clean GaN(10-10) slab, Al atom (bonded to 2 C and Cl, and to N of the surface) of intact adsorbed AlMe2Cl, 1.01 nm⁻² coverage by r2SCAN ΔSCF on r2SCAN+rVV10 geometries (remark: not checked against measurements; at best metastable, as a reacted form is lower) -> core-level Al 2p3/2 binding-energy shift (relative to Al bonded to 2 C and Cl in gaseous AlMe2Cl) -2.54 eV, initial-state part of the Al 2p3/2 shift (relative to Al bonded to 2 C and Cl in gaseous AlMe2Cl) -0.93 eV, final-state (screening) part of the Al 2p3/2 shift (relative to Al bonded to 2 C and Cl in gaseous AlMe2Cl) -1.61 eV
clean Ge(100)-p(2×2) with buckled dimers, Al atom (bonded to O and 2 C, and to Ge of the surface) of intact adsorbed AlMe2(OiPr), 0.78 nm⁻² coverage by HSE06 ΔSCF on r2SCAN+rVV10 geometries (remark: not checked against measurements) -> core-level Al 2p3/2 binding-energy shift (relative to Al bonded to O and 2 C in gaseous AlMe2(OiPr)) -1.93 eV
hydroxyl-covered α-Al2O3(1-102) bearing 4.1 bridging and 4.1 terminal OH per nm², surface Al atom (bonded to 5 O, and to Cl of the adsorbate; 1.6 Å below the adsorbate-free surface's top heavy atom) beside reacted SiMe3Cl (split into C3H9Si (on O) and Cl (on Al)), 0.82 nm⁻² coverage by HSE06 ΔSCF on r2SCAN+rVV10 geometries (remark: its lab check passed, but had no case like this; other products may be lower) -> core-level Al 2p3/2 binding-energy shift (relative to the substrate's own line) 0.26 eV